r²SCAN run on CsCl-type CdHo finished: volume = 25.4 Å³/atom